Crystal & Case & Method & Remark & Shortest bond length Hf-O [Å] & Longest bond length Hf-O [Å] & Bond length Hf-N (to the adsorbate) [Å] \\
\hline
clean monoclinic HfO2(001) surface & surface Hf atom (bonded to 5 O, and to N of the adsorbate; 0.8 Å below the adsorbate-free surface's top heavy atom) beside intact adsorbed N2H4, adsorbate coverage of 0.95 per nm² & r2SCAN+rVV10 & the surface is metastable, as it has a lower form & 1.97 & 2.42 & 2.34 \\